Simulation summary

clean a-InGaZnO₄ slab, O atom (in CHO2; bonded to C, and to In of the surface) of reacted HCOOH (split into CHO2 (on In and Zn) and H (on O)), θ = 0.86 nm⁻²; r²SCAN on r²SCAN+rVV10 geometries (remark: one small patch, and a learned potential made the glass; other products may be lower); Q_Bader of O (ground state) -1.26 e; final-state partial charge on O from Bader analysis, including the charge of the core hole -0.72 e; number of electrons gained by the adsorbate on core-hole formation from Bader analysis, which overestimates the charge transfer 0.20
monoclinic hafnia, interstitial N atom complexed with Si at the Hf position, charge state +3; r²SCAN; average Bader charge of 2 O atoms 1.9 Å from the defect center -0.82 e; O QTAIM charge (single atom, 2.0 Å from the defect centre, lower-valued of 2 site types there) -1.49 e; partial charge q from Bader analysis of one O atom 2.0 Å away from the defect center, the higher in signed value of 2 types there -0.81 e; average Bader charge of 2 O atoms 2.1 Å from the defect center -1.48 e; Bader effective charge of an individual O atom at a distance of 2.2 Å from the defect center -1.48 e; average Bader charge of 2 Hf atoms 3.4 Å from the defect center 2.66 e
argutite (germania), oxygen–germanium divacancy, charge state -2; r²SCAN; Bader effective charge of an individual O atom at a distance of 2.0 Å from the defect center -1.22 e; average Bader charge of 2 O atoms 2.2 Å from the defect center -1.21 e; Bader effective charge of an individual O atom at a distance of 2.3 Å from the defect center -1.27 e; Bader effective charge of an individual Ge atom at a distance of 2.4 Å from the defect center 2.49 e; Bader effective charge of an individual Ge atom at a distance of 2.8 Å from the defect center 2.51 e; average Bader charge of 5 O atoms 2.9 Å from the defect center -1.28 e
sapphire (aluminum oxide), O monovacancy complexed with Ga at the Al position, charge state +2; r²SCAN; average Bader charge of 4 O atoms 2.0 Å from the defect center -1.58 e; Bader effective charge of an individual Al atom at a distance of 2.3 Å from the defect center 2.50 e; Bader effective charge of an individual Al atom at a distance of 2.5 Å from the defect center 2.49 e; Bader effective charge of an individual O atom at a distance of 2.8 Å from the defect center -1.68 e; Bader effective charge of an individual O atom at a distance of 2.9 Å from the defect center -1.55 e; Bader effective charge of an individual Al atom at a distance of 3.0 Å from the defect center 2.49 e
amorphous Al₂O₃ film with Mo(110) top and bottom electrodes and 6.2 × 10¹⁴ cm⁻² of extra oxygen, added O atom (bonded to 3 Al at 1.75 to 1.91 Å; 3.5 Å into the amorphous Al2O3 from the electrode's outer plane) at interstitial O (3.5 Å into the amorphous Al2O3 from the electrode's outer plane) in a stack; r²SCAN (remark: one small model of the interface; the stack has a lower, rebuilt form; includes a wider rearrangement of the stack); topological (Bader) charge of O in the ground state -1.72 e; electron gain on the core-hole atom in bands within about 1 eV of the Fermi level 0.00
Ir(111), with a quarter layer of O in fcc hollows (2×2), O atom (in C4H10AlO; bonded to C and Al, and to Ir of the surface) of reacted AlMe2(OiPr) (split into C4H10AlO (on Ir and O) and CH3 (on O)), coverage 0.98 per nm²; r²SCAN on r²SCAN+rVV10 geometries (remark: other products may be lower); Q_Bader of O (ground state) -1.26 e; final-state partial charge on O from Bader analysis, including the charge of the core hole -0.78 e; number of electrons gained by the adsorbate on core-hole formation from Bader analysis, which overestimates the charge transfer 0.45
bare β-Ga2O3(010), surface O atom (bonded to 3 Ga; level with the surface's top heavy atom; one of 4 alike); r²SCAN on r²SCAN+rVV10 geometries (remark: the surface is metastable, as it has a lower form); Q_Bader of O (ground state) -1.23 e; final-state partial charge on O from Bader analysis, including the charge of the core hole -0.75 e
anatase titania [#141], Mg at the Ti position complexed with F at the O position, charge state -1; r²SCAN; average Bader charge of 2 O atoms 2.0 Å from the defect center -1.17 e; average Bader charge of 2 Ti atoms 2.4 Å from the defect center 2.31 e; average Bader charge of 2 O atoms 2.4 Å from the defect center -1.18 e; Bader effective charge of an individual O atom at a distance of 3.1 Å from the defect center -1.18 e; average Bader charge of 4 O atoms 3.2 Å from the defect center -1.17 e; Bader effective charge of an individual O atom at a distance of 3.9 Å from the defect center -1.17 e
NiAl (nickel monoaluminide) [#221], oxygen substituting for nickel at an off-centre position, isostructural with CsCl, 108 atomic sites per supercell; r²SCAN; Bader charge on O -1.71 e; nearest O–Al separation 1.98 Å; off-center displacement of O 1.17 Å; coordination number of O 5; relaxation volume 0.8 Å^3; minimum eigenvalue of the force-dipole tensor 0.3 eV
(101)-oriented α-cristobalite SiO₂ with surface concentrations of 2.4 × 10¹⁴ OSi(CH3)3/cm² and 2.4 × 10¹⁴ OH/cm², O atom (in C3H6O; bonded to C, and to Si of the surface) of reacted acetone (turned into C4H9O (with CH3 from the slab, on Si)), θ = 0.61 nm⁻²; r²SCAN on r²SCAN+rVV10 geometries (remark: one of several forms of this termination; other products may be lower); Q_Bader of O (ground state) -1.41 e; final-state partial charge on O from Bader analysis, including the charge of the core hole -0.80 e; number of electrons gained by the adsorbate on core-hole formation from Bader analysis, which overestimates the charge transfer 0.33
MIM structure with a monoclinic HfO₂(010) dielectric, TiN(001) electrodes and 3.7 × 10¹⁴ cm⁻² of excess O, O atom (bonded to 1 Ti at 1.81 Å and 1 Hf at 1.97 Å with an angle of 122°; 2.5 Å from the defect's centre; 1.9 Å into the monoclinic HfO2(010) from the electrode's outer plane) at interstitial F (2.6 Å into the monoclinic HfO2(010) from the electrode's outer plane) in a stack; r²SCAN (remark: one small model of the interface; includes a wider rearrangement of the stack); topological (Bader) charge of O in the ground state -1.20 e; electron gain on the core-hole atom in bands within about 1 eV of the Fermi level 0.00
Ru(0001), with a full layer of H in fcc hollows, O atom (in CH3O; bonded to C, and to 3 Ru of the surface) of reacted HCHO (turned into CH3O (with H from the slab, on Ru)), coverage 0.99 per nm²; r²SCAN on r²SCAN+rVV10 geometries (remark: other products may be lower); Q_Bader of O (ground state) -1.05 e; final-state partial charge on O from Bader analysis, including the charge of the core hole -0.70 e; number of electrons gained by the adsorbate on core-hole formation from Bader analysis, which overestimates the charge transfer 0.56
Nb (niobium metal) [#229], oxygen interstitial at a coherent twin boundary (CTB) lying on (112), after shear displacement parallel to the boundary plane, starting from the ideal structure; r²SCAN; Bader charge of O at the lowest-energy site in the fault -1.37 e; d_NN(O), lowest-energy fault site 2.006 Å; Bader charge of O far from the fault -1.38 e; O nearest-neighbour distance far from the fault plane 2.021 Å; defect relaxation volume away from the fault, in the bulk-like region 7.7 Å^3
Mo(110) surface with a 1/2 ML (2×1) oxygen overlayer in threefold sites, O atom (bonded to H and S; donating an H bond to O) of intact adsorbed MeSO3H, θ = 0.89 nm⁻²; r²SCAN on r²SCAN+rVV10 geometries (remark: at best metastable, as a reacted form is lower); Q_Bader of O (ground state) -1.33 e; final-state partial charge on O from Bader analysis, including the charge of the core hole -0.78 e; number of electrons gained by the adsorbate on core-hole formation from Bader analysis, which overestimates the charge transfer 0.30
TiN(111) with a complete O monolayer at the would-be N positions and 1/3 ML of H bound to O, surface O atom (bonded to 3 Ti; accepting an H bond from O; 0.1 Å below the adsorbate-free surface's top heavy atom) beside reacted AlMe2(OiPr) (turned into C5H14AlO (with H from the slab, on O)), θ = 1.08 nm⁻²; r²SCAN on r²SCAN+rVV10 geometries (remark: an idealized termination; other products may be lower); Q_Bader of O (ground state) -1.28 e; final-state partial charge on O from Bader analysis, including the charge of the core hole -0.82 e
β-Si3N4(0001) with 6.0 F and 6.0 NH per nm², O atom (in C4H10AlO; bonded to C and Al) of reacted AlMe2(OiPr) (split into C4H10AlFO (with F from the slab, on F) and CH3 (on Si)), θ = 0.67 nm⁻²; r²SCAN on r²SCAN+rVV10 geometries (remark: other products may be lower); Q_Bader of O (ground state) -1.39 e; final-state partial charge on O from Bader analysis, including the charge of the core hole -0.78 e; number of electrons gained by the adsorbate on core-hole formation from Bader analysis, which overestimates the charge transfer 0.09
monoclinic zirconium dioxide [#14], interstitial F atom complexed with Al at the Zr position, charge -2, on the O site with 3 Zr at 2.05 to 2.16 Å, atom: O with 1 Al at 1.83 Å, 2 Zr at 2.07 to 2.09 Å and 1 F at 2.39 Å, 1.8 Å from the defect; r²SCAN; QTAIM atomic charge of O in the ground state -1.39 e; O Bader charge variation ΔQ with respect to the perfect lattice -0.09 e
wurtzite zinc(II) oxide, Zn monovacancy complexed with Sn at the Zn position, charge 0, atom: O with 1 Sn at 1.93 Å and 2 Zn at 1.95 Å, 1.9 Å from the defect; r²SCAN; QTAIM atomic charge of O in the ground state -1.23 e; O Bader charge variation ΔQ with respect to the perfect lattice 0.04 e
hexagonal lanthana, O monovacancy complexed with N at the O position, charge +1, on the O site with 4 La at 2.37 to 2.45 Å and the O site with 6 La at 2.73 Å, atom: O with 6 La at 2.49 to 2.82 Å, 5.0 Å from the defect; r²SCAN; QTAIM atomic charge of O in the ground state -1.42 e
cubic yttria [#206], interstitial H atom complexed with an Y monovacancy, charge -2, on the Y site with 6 O at 2.25 to 2.33 Å, atom: O with 3 Y at 2.13 to 2.22 Å, 2.6 Å from the defect; r²SCAN; QTAIM atomic charge of O in the ground state -1.42 e; O Bader charge variation ΔQ with respect to the perfect lattice 0.05 e
HfZrO₄ (HZO) [#7], Ti at the Hf position, polar orthorhombic phase, Hf and Zr in alternate (001) planes, charge 0, atom: O with 1 Ti at 1.87 Å, 1 Hf at 2.21 Å and 1 Zr at 2.26 Å, 1.9 Å from the defect; r²SCAN; QTAIM atomic charge of O in the ground state -1.24 e; O Bader charge variation ΔQ with respect to the perfect lattice 0.08 e
(110) face of silicon whose topmost atoms each carry a single hydrogen atom, O atom (in C2H5O2; bonded to H and C) of reacted acetic acid (turned into C2H5O2 (with H from the slab, on Si)), θ = 0.80 nm⁻²; r²SCAN on r²SCAN+rVV10 geometries (remark: other products may be lower); Q_Bader of O (ground state) -1.20 e; final-state partial charge on O from Bader analysis, including the charge of the core hole -0.73 e; number of electrons gained by the adsorbate on core-hole formation from Bader analysis, which overestimates the charge transfer 0.14
(0001) face of GaN with three quarters of its outermost gallium atoms bound to OH and the remainder to H₂O, surface O atom (bonded to H and Ga; accepting an H bond from O; level with the surface's top heavy atom; one of 9 alike); r²SCAN on r²SCAN+rVV10 geometries (remark: the slab has an unscreened polarization field; the surface is metastable, as it has a lower form); Q_Bader of O (ground state) -1.28 e; final-state partial charge on O from Bader analysis, including the charge of the core hole -0.81 e; CLS_max − CLS_min for O 1s over like atoms (initial state) 0.33 eV
bixbyite In2O3 [Ia-3], Ge on In's site next to N on O's site, charge 0, on the In site with 6 O at 2.18 Å; r²SCAN; average Bader charge of 2 O atoms 2.2 Å from the defect center -1.29 e; Bader effective charge of an individual O atom at a distance of 2.3 Å from the defect center -1.29 e; Bader effective charge of an individual O atom at a distance of 2.4 Å from the defect center -1.29 e; average Bader charge of 2 In atoms 2.6 Å from the defect center 1.87 e; Bader effective charge of an individual In atom at a distance of 2.9 Å from the defect center 1.87 e; Bader effective charge of an individual O atom at a distance of 3.0 Å from the defect center -1.28 e
amorphous Al2O3 between Ru(0001) electrodes, O atom (bonded to 3 Al at 1.76 to 1.89 Å; 3.7 Å into the amorphous Al2O3 from the electrode's outer plane) in a stack; r²SCAN (remark: one small model of the interface; the stack has a lower, rebuilt form); topological (Bader) charge of O in the ground state -1.74 e; electron gain on the core-hole atom in bands within about 1 eV of the Fermi level 0.00
TiSi2 [Cmcm], O migration by the interstitial mechanism, at the highest saddle for diffusion within the (010) plane, O next to 3 Si and 1 Ti; r²SCAN; Bader charge on O -1.74 e; volume of the O atom's Bader basin 10.1 Å^3
gaseous acetic acid (AcOH), O atom (bonded to C), molecule in vacuo; r²SCAN on r²SCAN+rVV10 geometries; Q_Bader of O (ground state) -1.20 e; final-state partial charge on O from Bader analysis, including the charge of the core hole -0.66 e